First-principles data

According to PBEsol, Cr3Si-type Nb<sub>3</sub>Pt has a DOS near E<sub>F</sub> (about ±0.2 eV) of 1.207 states/eV per atom.

At the PBEsol level, α-Zr (P6<sub>3</sub>/mmc, No. 194) (-3.6% biaxial strain in the (0001) plane, other dimensions held) shows a DOS near E<sub>F</sub> (about ±0.2 eV) of 1.027 states/eV per atom, an average v<sub>F</sub> of 3.711 10⁵ m/s, a total energy per atom referenced to zero strain of 39.26 meV per atom and a mean in-plane stress (negative in compression) of -8.214 GPa.

At the PBE level, TaNbW<sub>2</sub>C<sub>2</sub>N<sub>2</sub> (No. 25) (under biaxial strain of +4.5% in the (001) plane, other dimensions fixed) shows a DOS near E<sub>F</sub> (about ±0.2 eV) of 0.085 states/eV per atom.

According to r2SCAN, hexagonal Cd<sub>2</sub>Zn (P6<sub>3</sub>/mmc, No. 194) (at 6 GPa) has a DOS near E<sub>F</sub> (about ±0.2 eV) of 0.301 states/eV per atom.

At the PBE level, orthorhombic Ir<sub>3</sub>Ni<sub>5</sub> (Cmm2, No. 35) shows a DOS near E<sub>F</sub> (about ±0.2 eV) of 1.595 states/eV per atom.

According to LDA, tetragonal AgCu<sub>2</sub>AuSn<sub>2</sub> (I4mm, No. 107) (at 4.5 GPa) has a DOS near E<sub>F</sub> (about ±0.2 eV) of 0.300 states/eV per atom.

According to PBE, trigonal MnZnTe<sub>2</sub> (P-3m1, No. 164) (remark: not the ground state) has a DOS near E<sub>F</sub> (about ±0.2 eV) of 0.414 states/eV per atom, an average v<sub>F</sub> of 3.954 10⁵ m/s, a spin polarization near the Fermi level of 6.19 % and a largest on-site spin moment of 4.158 μB.

At the LDA level, hexagonal ZrVS<sub>4</sub> (P-6m2, No. 187) (-0.5% biaxial strain in the (0001) plane) shows a DOS near E<sub>F</sub> (about ±0.2 eV) of 0.477 states/eV per atom, a spin polarization near the Fermi level of -38.91 % and a largest on-site spin moment of 0.474 μB.